First-principles data

At the optB88-vdW//rev-vdW-DF2 level, the HCOOH* → HCOO* + H* step on ruthenium(10-15) carrying 1.2 preadsorbed 1,3-cyclohexadiene (chd) molecules per nm² (1.69 nm² cell, chd: 1,3-cyclohexadiene) (remark: the same calculation in rev-vdW-DF2 missed its lab check on clean surfaces' barriers; any barrier to entering the layer is left out) shows a TS energy vs. gas-phase reactant of -0.83 eV.